Computed values

Within ωB97M-V/SMD//B3LYP-D4, the second transition state in the aqueous oxidation of the Si-Sb bond of Si(OH)3-SbH2 (a cluster model of antimony-doped silicon) by HO2⁻ (3 further explicit waters, etchant at 1 mol/L, multistep oxidation; at this point: Sb-O forms, Si-Sb breaks, O-O breaks and H transfer) is found to have a Si-Sb Wiberg bond order (bond to the leaving group) of 0.51, an intrinsic atomic orbital charge on the central Si of 1.69 e and an intrinsic atomic orbital charge on the leaving Sb of -0.18 e.